Simulation summary

the rearranged fluorinated (0001) surface of hexagonal La$_{2}$O$_{3}$, with F, after uptake of 3.3 HF per nm² (1.20 nm² surface cell) was studied in r²SCAN+rVV10 (remark: a rebuilt layer, which a real surface needn't reach), where its back bonds broken per computational cell equals 15.

Within r²SCAN+rVV10, initially clean rutile SnO$_{2}$(110) with 3.1 O atoms per nm² each replaced by 2 Br atoms (1.29 nm² surface cell) (remark: sensitive to the slab's thickness) is found to have a back bonds broken per computational cell of 0.

β-Si3N4(10-10) with 4.5 NH2 and 4.5 NH per nm², after replacing 1.5 NH2 per nm² by Cl (1.32 nm² cell) was studied in r²SCAN+rVV10, where its back bonds broken per computational cell equals 0.

Within r²SCAN+rVV10, bare SrO-terminated tetragonal SrTiO$_{3}$(001) after adsorption of 2.5 HBr per nm² (1.21 nm² surface cell) is found to have a back bonds broken per computational cell of 0.

initially bare Ag(111), after adsorbing 13.9 O per nm² (0.86 nm² cell) was studied in r²SCAN+rVV10 (remark: a rebuilt layer, which a real surface needn't reach), where its back bonds broken per computational cell equals 44.

Within r²SCAN+rVV10, diamond(100)-(2×1), with one H on each dimer atom, after replacing 11.9 H per nm² by F (1.01 nm² surface cell) is found to have a back bonds broken per computational cell of 0.